Computed values

Q: What does r2SCAN meta-GGA give for Ca2PdPt3Zn4 (P-4m2)?
A: The unscreened plasma frequency is 4.24 eV, the Fermi velocity vF (rms) is 6.29 ×10⁵ m/s, the figure of merit ρ0λ is 19.1 ×10⁻¹⁶ Ω m², the ħω_p,min is 3.75 eV, the largest principal plasma frequency is 4.46 eV and the electrical resistivity times electron mean free path (ρ·λ) for transport along the best axis is 17.4 ×10⁻¹⁶ Ω m².

Q: What does r2SCAN+U give for MgMn3F8 (Pm-3m)?
A: The total magnetic moment per atom is 0.00 Bohr magnetons per atom.